DFT results

r2SCAN+rVV10 run on RbH2I in Pmmn finished: electron DOS mass m_de = 1.1 m_0, N_C (300 K) = 3e+19 cm⁻³, CB1–CB2 separation = 0.34 eV, hole effective mass m_h* = 3.1 m_0, valence-band density-of-states effective mass = 3.4 m_0, N_v at 300 K = 1.6e+20 cm⁻³